{"formula": "C on Hf's site near the interface of monoclinic HfO2(001) on amorphous SiO2", "case": "0.4 Å from interface 2 on the m-HfO2 side, 7-fold O-coordinated site", "xc": "DFT-r2SCAN", "remark": "one site in one model; shallow levels aren't counted; includes a wider rearrangement of the stack; its depth differs with its charge", "preferred charge state with E_F at the top of the valence band of monoclinic HfO2 [e]": 1, "most stable charge state with the Fermi level at the conduction-band minimum of monoclinic HfO2 [e]": -2}